Our DFT code (r²SCAN) run on crystal of GeO2 with aluminum doping of 10^15 per cm³, thermally annealed at 1025 °C following 1150 °C growth at anion share 1 under hydrogen at 10^0 bar (remark: hydrogen from H2 or its compound with the anion, whichever gives it the lower chemical potential) finished: log₁₀ solid solubility (cm⁻³) = 20.67
Our DFT code (r²SCAN) run on CuGaO2 with 10^20.45 magnesium dopant atoms per cubic centimetre, synthesized at 950 °C with the anion share set to 0.66 and the copper share to 1 (remark: a lower limit) finished: log₁₀ solid solubility (cm⁻³) = 21.50
VASP (PBEsol with hybrid band edges) run on CuBr, doped with 10^15 cm⁻³ Li, grown at 280 °C with anion share 1 (remark: a lower limit) finished: log₁₀ solid solubility (cm⁻³) = 21.50
HSE (33% exact exchange) defect and phase energies with PBEsol corrections in mass action run on GaAs–50% GaSb solid solution with 10^17.5 cm⁻³ Zn doping, grown at 550 °C (anion share 0.3) finished: log₁₀ solid solubility (cm⁻³) = 19.77, supersaturation (μ − μ_sat) = -0.773 eV
VASP (PBEsol) run on GaAs–25% GaP solid solution with 10^20.7 cm⁻³ Zn doping, grown at 1000 °C (anion share 0) finished: log₁₀ solid solubility (cm⁻³) = 20.25
VASP (PBEsol with hybrid band edges) run on GaAs with 17% AlAs, doped with 10^19.75 cm⁻³ Be, grown at 900 °C with anion share 0.6 finished: log₁₀ solid solubility (cm⁻³) = 20.28, supersaturation (μ − μ_sat) = -0.166 eV
Our DFT code (r²SCAN) run on GaAs–40% AlAs solid solution with 10^19.5 cm⁻³ Be doping, grown at 850 °C (anion share 0.7) finished: log₁₀ solid solubility (cm⁻³) = 20.41, supersaturation (μ − μ_sat) = -0.448 eV
HSE06 defect and phase energies in mass-action equilibrium run on GaSe, doped with 10^18.35 cm⁻³ P, grown at 900 °C with anion share 1 finished: log₁₀ solid solubility (cm⁻³) = 17.64, supersaturation (μ − μ_sat) = 0.260 eV
HSE06 defect energies in mass action run on 4H-SiC sample with 10^20.23 gallium impurity atoms per cubic centimeter, grown at an anion share of 1 and a temperature of 2200 °C finished: log₁₀ solid solubility (cm⁻³) = 19.59, supersaturation (μ − μ_sat) = 0.544 eV
HSE (25% exact exchange in Si, 33% in Ge) defect energies with mass action run on germanium grown at 900 °C with gallium and antimony doping concentrations of 10^20.5 and 10^20.15 cm⁻³ finished: log₁₀ solid solubility (cm⁻³) = 20.82
Our DFT code (r²SCAN) run on CuAlS2, doped with 10^18.5 cm⁻³ Zn, grown at 950 °C with anion share 1 and copper share 1 finished: log₁₀ solid solubility (cm⁻³) = 21.20, supersaturation (μ − μ_sat) = -0.677 eV
HSE (33% exact exchange) defect and phase energies in mass action run on ZnSe–11% ZnTe solid solution with 10^17.3 cm⁻³ As doping, grown at 800 °C (anion share 0.5) finished: log₁₀ solid solubility (cm⁻³) = 16.66, supersaturation (μ − μ_sat) = 0.213 eV
HSE with 33% exact exchange run on CuInSe2, doped with 10^18 cm⁻³ Li, grown at 600 °C with anion share 1 and copper share 0.76 (remark: a lower limit) finished: log₁₀ solid solubility (cm⁻³) = 21.50
HSE (33% exact exchange) defect and phase energies in mass action run on ZnSe–44% ZnS solid solution with 10^17 cm⁻³ Na doping, grown at 1000 °C (anion share 0.95) finished: log₁₀ solid solubility (cm⁻³) = 17.33, supersaturation (μ − μ_sat) = -0.155 eV
VASP (PBEsol with hybrid band edges) run on CuGaSe2, doped with 10^20.7 cm⁻³ Zn, grown at 650 °C with anion share 1 and copper share 0.75 (remark: a lower limit) finished: log₁₀ solid solubility (cm⁻³) = 21.50
HSE (33% exact exchange) defect and phase energies with PBEsol corrections in mass action run on GaAs, doped with 10^16.4 cm⁻³ C, grown at 600 °C with anion share 0.2 and 10^−1 bar of hydrogen, annealed at 400 °C finished: log₁₀ solid solubility (cm⁻³) = 10.41, supersaturation (μ − μ_sat) = 1.18 eV